Calculated properties

## TlOCN in Ima2, #46
r²SCAN results
net magnetization: 0.00 μB/atom

## KGe<sub>2</sub>(AsO<sub>4</sub>)<sub>3</sub> (01-12) in R-3, #148
PBEsol results
E<sub>surf</sub>: 0.57 J/m2

## Ta14NbSn in Cmmm, (111) surface
r²SCAN results
E<sub>surf</sub>: 2.44 J/m2

## Heusler Fe<sub>2</sub>TiAl
r²SCAN results
largest atom-resolved magnetic moment: 0.79 μB
μ<sub>0M</sub>: 0.23 T
absolute DOS spin polarization at E<sub>F</sub>: 93 %
energy by which FM order is favored over the best competing order: 27 meV per magnetic atom
measured: Fe2TiAl (phase not stated): saturation moment per atom 0.0275 μB (4.2 K)

## palladium disulfide in P2<sub>1</sub>/c, #14
r2SCAN+rVV10 results
net magnetization: 0.00 μB/atom

## B3 aluminium phosphide (110), atoms: as cut
band alignment in G0W0 (on r2SCAN's bands) results
IP (G0W0): 6.17 eV

## Hg2ZnTe3 in Cc
HSE06+D3 results
volume: 31.3 Å³/atom

## Na18LiSr2Mg19RhBi19 in P1
r2SCAN+rVV10 results
volume: 28.3 Å³/atom